Calculated properties

amorphous indium gallium oxide with an atomic In:Ga ratio of 1:5, O atom (neighbours Ga at 1.89 Å (which has 3 O), Ga at 1.90 Å (5 O), Ga at 1.93 Å (5 O); 2.57 Å from the defect) at an O vacancy with one H 2.1 Å away (charge 0; as H on metal; the missing O was bonded to 3 Ga; the metals nearest to the vacant site are Ga at 1.7 Å, Ga at 2.2 Å, Ga at 2.4 Å, Ga at 3.2 Å and Ga at 3.4 Å)
functional: LAK on r2SCAN geometries
remark: a learned potential made the glass; this form is never the stable one in HSE06
spin-up minus spin-down s-electron count in the atomic PAW sphere: 0.007 electrons
p spin population ρ_p inside the atom's PAW sphere: 0.067 electrons

amorphous In-Ga oxide (In:Ga = 1:1), In atom (neighbours O at 2.06, 2.09, 2.10, 2.20 and 2.26 Å; nearest metal Ga at 3.08 Å; 4.66 Å from the defect) at an O vacancy (charge +1; the missing O was bonded to 1 In and 2 Ga; nearest metals Ga at 1.6 Å, In at 2.1 Å, Ga at 2.8 Å, In at 3.4 Å and Ga at 3.5 Å)
functional: r2SCAN
remark: a learned potential made the glass
spin-up minus spin-down s-electron count in the atomic PAW sphere: 0.005 electrons
p spin population ρ_p inside the atom's PAW sphere: 0.002 electrons
d-orbital spin population in the atom's PAW sphere: 0.001 electrons

melt-quenched amorphous InGaZnO4 (quench rate 3 K/ps), In atom (neighbours O at 2.12, 2.17, 2.20, 2.22, 2.23 and 2.29 Å; nearest metal Ga at 3.03 Å; 4.52 Å from the defect) at an O vacancy with one H 2.8 Å away (charge 0; as H on metal; the missing O was bonded to 1 Ga and 3 Zn; the metals nearest to the vacant site are Zn at 1.9 Å, In at 2.2 Å, Zn at 2.6 Å, Zn at 2.7 Å and Zn at 3.1 Å)
functional: r2SCAN
remark: a learned potential made the glass; it may ionize in a larger cell; this form is never the stable one in HSE06
spin-up minus spin-down s-electron count in the atomic PAW sphere: 0.004 electrons
p spin population ρ_p inside the atom's PAW sphere: 0.000 electrons
d-orbital spin population in the atom's PAW sphere: 0.000 electrons

amorphous phase of In-Ga-Zn-O with 1:3:6 cation stoichiometry, In atom (neighbours O at 2.06, 2.09, 2.14, 2.16 and 2.33 Å; nearest metal In at 3.23 Å; 7.03 Å from the defect) at an O vacancy holding one H (charge 0; as H on metal; the missing O was bonded to 2 Ga and 1 Zn; nearest metals Ga at 1.7 Å, Zn at 2.0 Å, Ga at 2.3 Å, Zn at 3.2 Å and Ga at 3.3 Å)
functional: LAK on r2SCAN geometries
remark: a learned potential made the glass; this form is never the stable one in HSE06
spin-up minus spin-down s-electron count in the atomic PAW sphere: 0.002 electrons
p spin population ρ_p inside the atom's PAW sphere: 0.002 electrons
d-orbital spin population in the atom's PAW sphere: 0.001 electrons

amorphous phase of In-Ga-Zn-O with 1:4:1 cation stoichiometry, O atom (neighbours Ga at 1.84 Å (which has 4 O), Ga at 1.85 Å (3 O), Zn at 1.97 Å (4 O); 3.04 Å from the defect) at an O vacancy with one H 4.3 Å away (charge 0; as H on metal; the missing O was bonded to 3 Ga; the metals nearest to the vacant site are Ga at 1.7 Å, Zn at 2.0 Å, In at 2.1 Å, Ga at 3.1 Å and Zn at 3.4 Å)
functional: r2SCAN
remark: a learned potential made the glass; this form is never the stable one in HSE06
spin-up minus spin-down s-electron count in the atomic PAW sphere: 0.006 electrons
p spin population ρ_p inside the atom's PAW sphere: 0.076 electrons

amorphous In-Ga-Zn oxide (In:Ga:Zn = 2:3:1), In atom (neighbours O at 2.08, 2.17, 2.19, 2.27 and 2.47 Å; nearest metal Ga at 2.97 Å; 1.94 Å from the defect) at an O vacancy with one H 2.3 Å away (charge 0; as H on metal; the missing O was bonded to 2 In and 1 Ga; the metals nearest to the vacant site are Ga at 1.6 Å, In at 1.9 Å, In at 3.3 Å, In at 3.4 Å and Ga at 3.6 Å)
functional: LAK on r2SCAN geometries
remark: a learned potential made the glass; this form is never the stable one in HSE06
spin-up minus spin-down s-electron count in the atomic PAW sphere: 0.065 electrons
p spin population ρ_p inside the atom's PAW sphere: 0.064 electrons
d-orbital spin population in the atom's PAW sphere: 0.013 electrons

amorphous In-Zn oxide (In:Zn = 5:1), O atom (neighbours In at 2.10 Å (which has 5 O), In at 2.17 Å (5 O), In at 2.27 Å (6 O), In at 2.34 Å (5 O); 2.79 Å from the defect) at an O vacancy with one H 3.6 Å away (charge 0; as H on metal; the missing O was bonded to 4 In; the metals nearest to the vacant site are In at 2.0 Å, In at 2.2 Å, In at 2.4 Å, In at 2.5 Å and In at 3.5 Å)
functional: LAK on r2SCAN geometries
remark: a learned potential made the glass; it may ionize in a larger cell; this form is never the stable one in HSE06
spin-up minus spin-down s-electron count in the atomic PAW sphere: 0.005 electrons
p spin population ρ_p inside the atom's PAW sphere: 0.040 electrons

amorphous In-Ga oxide (In:Ga = 1:2), H atom (neighbours Ga at 1.54 Å (which has 3 O), Ga at 2.08 Å (4 O); nearest O at 2.28 and 2.47 Å) at an O vacancy with one H 3.7 Å away (charge 0; as H on metal; the missing O was bonded to 3 Ga; the metals nearest to the vacant site are Ga at 1.7 Å, In at 2.2 Å, In at 2.3 Å, In at 3.0 Å and Ga at 3.4 Å)
functional: r2SCAN
remark: a learned potential made the glass; this form is never the stable one in HSE06
spin-up minus spin-down s-electron count in the atomic PAW sphere: 0.003 electrons